## rhombohedral Zn<sub>3</sub>Hg<sub>2</sub>SSe<sub>4</sub> (No. 160), under biaxial strain of +3.6% in the (11-20) plane
DFT (r2SCAN) results
energy relative to the unstrained structure: 20.41 meV/atom
average of the two in-plane principal stresses (tension taken as positive): 3.615 GPa

## rhombohedral B<sub>2</sub>PSb (No. 160), +2% [11-20] uniaxial strain
optB88-vdW results
energy relative to the unstrained structure: 4.374 meV/atom
stress along the uniaxial loading direction (positive for tension): 4.597 GPa

## orthorhombic AlGa<sub>2</sub>InAs<sub>4</sub> (No. 38), -3% [100] uniaxial strain
PET-OMat-S (machine-learned potential) results
energy relative to the unstrained structure: 6.561 meV/atom
stress along the uniaxial loading direction (positive for tension): -2.828 GPa

## cubic MgTe (No. 216), under biaxial strain of -1% in the (111) plane
DFT (LDA) results
energy relative to the unstrained structure: 1.354 meV/atom
average of the two in-plane principal stresses (tension taken as positive): -0.666 GPa

## orthorhombic PdTl<sub>2</sub>Cl<sub>3</sub>Br (No. 38), ε = +1.6% along [001], all other strain components zero
MACE-MPA-0 (machine-learned potential) results
energy relative to the unstrained structure: 0.417 meV/atom
stress along the uniaxial loading direction (positive for tension): 0.246 GPa

## monoclinic Bi<sub>3</sub>Al<sub>2</sub>Ga<sub>3</sub>Sb<sub>2</sub> (No. 5), under biaxial strain of +1.6% in the (001) plane
SevenNet-l3i5 (machine-learned potential) results
energy relative to the unstrained structure: 2.685 meV/atom
average of the two in-plane principal stresses (tension taken as positive): 0.833 GPa

## D023 InPd<sub>3</sub>, under biaxial strain of -2% in the (100) plane
PET-MAD-S 1.6 (machine-learned potential) results
energy relative to the unstrained structure: 7.549 meV/atom
average of the two in-plane principal stresses (tension taken as positive): -3.965 GPa

## monoclinic Ge<sub>5</sub>C (No. 4), +4.5% [010] uniaxial strain
DFT (r2SCAN) results
remark: doubtful
energy relative to the unstrained structure: 1.537 meV/atom

## zincblende InP (No. 216), under biaxial strain of -2.25% in the (110) plane
Vashishta (force field) results
energy relative to the unstrained structure: 9.817 meV/atom
average of the two in-plane principal stresses (tension taken as positive): -2.743 GPa

## monoclinic InCa<sub>2</sub>SbO<sub>6</sub> (No. 12), under biaxial strain of -0.8% in the (100) plane
MACE-MPA-0 (machine-learned potential) results
energy relative to the unstrained structure: 1.433 meV/atom
average of the two in-plane principal stresses (tension taken as positive): -2.203 GPa

## orthorhombic ordered NbAs<sub>0.125</sub>P<sub>0.875</sub> (No. 35), under biaxial strain of +1.6% in the (010) plane
MACE-MPA-0 (machine-learned potential) results
energy relative to the unstrained structure: 8.096 meV/atom
average of the two in-plane principal stresses (tension taken as positive): 4.981 GPa

## Pb2Cd2S3Te (Pm), +4.5% uniaxial strain along [010]
r2SCAN+SOC results
energy relative to the unstrained structure: 6.102 meV/atom
stress along the uniaxial loading direction (positive for tension): 1.401 GPa

## monoclinic Ga<sub>2</sub>Na<sub>2</sub>O<sub>2</sub>SSe (No. 6), under biaxial strain of -1% in the (001) plane
MACE-MPA-0 (machine-learned potential) results
energy relative to the unstrained structure: 1.088 meV/atom
average of the two in-plane principal stresses (tension taken as positive): -0.889 GPa

## monoclinic Pb<sub>2</sub>O<sub>3</sub> (No. 14), +1% [100] uniaxial strain
DFT-PBEsol results
energy relative to the unstrained structure: 0.529 meV/atom
stress along the uniaxial loading direction (positive for tension): 1.092 GPa

## rhombohedral ordered Sc<sub>0.5</sub>Al<sub>0.5</sub>N (No. 160), under biaxial strain of -2% in the (11-20) plane
DFT (r2SCAN) results
energy relative to the unstrained structure: 10.85 meV/atom
average of the two in-plane principal stresses (tension taken as positive): -6.726 GPa

## rhombohedral AlZnPSe (No. 160), under biaxial strain of +1.6% in the (0001) plane
DFT (r2SCAN) results
energy relative to the unstrained structure: 5.575 meV/atom
average of the two in-plane principal stresses (tension taken as positive): 2.598 GPa